First-principles data

compound	space group	case	theory	remark	result	measured
ZrReS₄	Cm	-	r2SCAN+D3(BJ)	-	formation enthalpy -1.16 eV per atom	-
PdNiSi	P4/nmm	-	r2SCAN	-	phonon-limited basal-plane resistivity at 300 K 9.684 μΩ cm; 300 K lattice-scattering resistivity along c 10.42 μΩ cm; e-ph coupling constant 0.122; electron MFP at 300 K 28.63 nm	-
BaAg2PtAu	I4mm	-	PBEsol	-	intrinsic resistivity at 300 K 12.9 μΩ cm	-
Ca₆ZrSe₈	Fm3̄m	+1.2% biaxial strain parallel to (111)	PBEsol	-	mean atomic volume 26.7 Å³ per atom	-
orthorhombic BaSi₂	Pnma	-0.8% biaxial strain parallel to (010)	evGW@r2SCAN	-	calculated band gap 1.50 eV	unstrained BaSi2 (Pnma): band gap 1.3 eV
Na₄IrO₄	C2/m	-	vdW-DF-C09	-	magnetization M 0.33 μB/atom	-
Ta₃Pd₂	I4/mmm	+1% biaxial strain parallel to (001)	HSE06	without LO-TO splitting	maximum zone-center phonon frequency (no LO-TO splitting) 189 cm-1	-
Sr₂Hf₃O₈	C2/m	-	HSE06	-	mean bond length at the Hf site for 6-fold coordination 2.101 Å	-
Zr₃HfZn₄	P4/mmm	-	PBEsol	-	lowest ω_opt(Γ) (< 0 if imaginary) 70.02 cm-1	-
InGaSTe	Pm	+2% biaxial strain parallel to (001)	HSE06	-	calculated band gap 1.56 eV	-
CsRb₂InBr₂Cl₂	P2/m	-	SCAN+rVV10	doubtful: the cell and its end members may not have kept one structure	enthalpy of mixing ΔH_mix from the P2/m end members CsRb₂InBr₄ and CsRb₂InCl₄ 15.57 meV atom⁻¹	-
MgV₂S₄O₂	Cm	-	r2SCAN	-	nearest-neighbor distance averaged over O atoms 1.763 Å; nearest-neighbor distance averaged over S atoms 2.116 Å	-
ZnZrRuRh	F4̄3m	-	HSE06	-	bulk modulus B_0 190 GPa	-
Ga2Al3N5	I4/mmm	+3.6% shear strain between [110] and [001]	PET-MAD-S 1.6 (machine-learned potential)	-	average lattice thermal conductivity at 300 K 16.87 W m-1 K-1; 300 K lattice thermal conductivity (LTC) transverse to the c axis 18.78 W m-1 K-1; average lattice thermal conductivity of the isotopically pure crystal at 300 K 16.94 W m-1 K-1	-
Mg2STe	P3m1	-3% uniaxial strain along [0001], other dimensions held	HSE06	-	mean NN distance 2.532 Å; shortest Mg–neighbor distance in the first coordination shell 2.400 Å; distance from Mg to its farthest first-shell neighbor 2.769 Å	-
NiCuGa₂	I4̄m2	-	PBEsol	-	θ_D^el 328.6 K	-